1. Ru3Zn2Si (space group Cmmm): r2SCAN density of states within about 0.2 eV of the Fermi level 0.928 states/eV per atom
2. Sc2Co (space group I4/mcm): r2SCAN density 4.463 g/cm³, mean distance to the nearest neighbour 2.701 Å, lattice constant a 6.277 Å, lattice constant c 5.622 Å, mean distance from the Sc site to its 15 nearest neighbours 3.173 Å [measured: a = 6.375, c = 5.616 Å (CuAl2 type)]
3. ZrNi6Al (space group P4/mmm), (110) plane strained biaxially by +3%, remaining dimensions unchanged: EAM (force field) lowest optical phonon at the zone centre (negative if imaginary) 91.97 cm⁻¹
4. Sn3Ge2Si (space group P3m1): PBEsol lowest optical phonon at the zone centre (negative if imaginary) 40.28 cm⁻¹, mean lattice thermal conductivity at 300 K 29.86 W/(m K), lattice thermal conductivity across the c axis at 300 K 30.08 W/(m K), lattice thermal conductivity along the c axis at 300 K 29.41 W/(m K), mean lattice thermal conductivity at 300 K with a single isotope of each element 32.88 W/(m K)